Calculated properties

r2SCAN+rVV10 predicts that Ba1 Mn1 P2 Se8 (No. 147) has an on-site magnetic moment m_Mn of 3.28 Bohr magnetons.

r2SCAN+rVV10 gives As1 La4 P2 (No. 63) a magnetization M of 0.00 μ_B/atom.

r2SCAN+U gives Ba2Mn(HPO4)2(H2PO4)2 (P21/c) a μ_0M_s of 0.18 T.

r2SCAN+rVV10 predicts that La2ScTe2S2 (I4/mmm) has a distance between the nearest scandium and sulfur atoms of 2.41 Å, a distance between the nearest scandium and tellurium atoms of 2.94 Å and a distance between the nearest lanthanum and sulfur atoms of 3.13 Å.

r2SCAN+rVV10 predicts that Ag3 P2 Rb3 (No. 166) has a calculated bandgap of 1.59 eV.

r2SCAN+rVV10 gives Sb5 Sn1 Y6 (No. 12) a calculated band gap including spin-orbit coupling of 0.00 eV.

r2SCAN predicts that Cr2 Li2 S6 Ti1 (No. 12) has a DOS effective mass md* of the conduction band of 5.3 mₑ, a conduction-band effective DOS at 300 K of 3.1e+20 cm^-3, an energy separation to the next conduction band of the same spin of 0.00 eV, a hole effective mass of 1.0 mₑ, a m*_DOS,h of 2.2 mₑ and a valence band effective density of states Nv at 300 K of 8.2e+19 cm^-3.

r2SCAN+rVV10 predicts that B4 Cs2 Ge1 S9 (No. 5) has an electron occupation of the 3p subshell per sulfur atom of 4.4 and a S 3p-band center vs. VBM (occupied states) of -2.72 eV.

r2SCAN predicts that Pt3Bi2Sb (Cmcm) has an interband ε2 at 0.5 eV of 105, an interband ε2 at 0.75 eV of 61, an interband ε2 at 1 eV of 43, an interband ε2 at 1.25 eV of 38, an interband ε2 at 1.5 eV of 36 and an interband ε2 at 2 eV of 17.

r2SCAN gives CsIF6 (R-3) a splitting of the top two valence bands of 2.35 eV.

r2SCAN predicts that Sr2Ga2Ge (C2/m) has a Sr-4d N(EF) per eV per Sr atom of 0.25, a Ga-4s N(EF) per eV per Ga atom of 0.015, a Ga-4p N(EF) per eV per Ga atom of 0.25, a Ge-4s N(EF) per eV per Ge atom of 0.015 and a Ge-4p N(EF) per eV per Ge atom of 0.13.

r2SCAN+rVV10 gives K1 Mg4 Sb3 (No. 123) a formation energy from the elements of -0.58 eV/atom.

r2SCAN+rVV10 gives Ag3 Ba2 S6 U1 (No. 12) an electron m* (∥ b) of 4.4 mₑ, an electron effective mass at 5° from c* of 5.9 mₑ and an effective electron mass at 5° to the a direction of 8.1 mₑ.

r2SCAN+rVV10 gives LiTl3Sb2Se6 (C2/m) a mean atomic volume of 25.9 Å^3/atom.

r2SCAN predicts that Au3 Y1 Zn3 (No. 148) has an unscreened Drude plasma energy of 3.56 eV, a lowest volume plasmon energy Ep of 12.00 eV, a localised surface plasmon Q factor (−ε1/ε2) for 633 nm light of 0.11, a solar absorptance αs (opaque) of 38 %, a luminous transmittance of a 10 nm thick film of 19 % and a spectral extent of optical hyperbolicity of 0.00 eV.

r2SCAN gives TaVNi14 (P4/mmm) an electronic density of states at the Fermi level N(EF) of 0.84 per eV per atom.

r2SCAN gives Au4 In1 Y2 Zn3 (No. 115) an unscreened Drude plasma energy of 5.63 eV, a minimum Drude plasma frequency over polarization directions of 4.37 eV, a lowest volume plasmon energy Ep of 10.38 eV, a localised surface plasmon Q factor (−ε1/ε2) for 633 nm light of 1.5, a solar absorptance αs (opaque) of 29 % and a luminous transmittance of a 10 nm thick film of 46 %.

r2SCAN predicts that B1 S4 Se3 Y8 (No. 166) has a spectral extent of optical hyperbolicity of 0.00 eV and a mean ε2 over 800–2500 nm (interband only, no Drude term) of 16.

r2SCAN predicts that Am9 O16 (No. 2) has a mean atomic volume of 14.5 Å^3/atom.

r2SCAN+rVV10 predicts that As1 La4 Sb2 Se1 (No. 10) has a Se-4p N(EF) per eV per Se atom of 0.039.

HSE06 predicts that I6 In2 Na1 Ti1 (No. 1) has a calculated smallest direct gap of 1.90 eV and a calculated band gap including spin-orbit coupling of 1.76 eV.

r2SCAN+U gives SrHgNiF6 (P-31c) an average partial charge on strontium by Bader partitioning of 1.75 e, an average partial charge on mercury by Bader partitioning of 1.32 e, an average partial charge on nickel by Bader partitioning of 1.49 e and an average partial charge on fluorine by Bader partitioning of -0.76 e.

HSE06 predicts that Na6MoBr12 (R-3) has a calculated bandgap of 1.32 eV.

r2SCAN gives Y4Ni2Zn5 (P2/m) an ωp of 3.89 eV, an RMS Fermi velocity of 4.13 ×10⁵ m/s, a ρλ of 14.6 ×10⁻¹⁶ Ω m², a lowest Drude plasma frequency of 3.17 eV, a highest plasma frequency ωp in any direction of 4.49 eV and a product of bulk resistivity and mean free path (ρ0λ) along the optimal axis of 11.6 ×10⁻¹⁶ Ω m².